DFT results

alpha-cristobalite SiO2 (101) surface carrying 4.9 × 10¹⁴ single silanols/cm², band of the rock of CH3 bonded to N (the 2nd highest in wavenumber of 3 such; one mode per cell) at the reacting site after the step O-H* + Mo(NtBu)2(NMe2)2 → O-Mo(NtBu)2(NMe2)* + HNMe2, supercell cross-section 1.6 nm²
functional: rev-vdW-DF2
remark: such values missed their lab check in r2SCAN+rVV10; the product may have lower forms
harmonic wavenumber: 1106 cm-1

otherwise H-covered Si(110), band of the bend of SiH bonded to Ge and two Si (2 modes per cell) at the reacting site after the step SiH2Cl* → SiH* + HCl(g) (at two bonded surface atoms (Ge-SiH2Cl and Ge-H)), 1.3 nm² cell
functional: r2SCAN+rVV10
remark: the product may have lower forms
harmonic wavenumber (intensity-weighted mean): 635 cm-1
harmonic wavenumber with D in place of H: 471 cm-1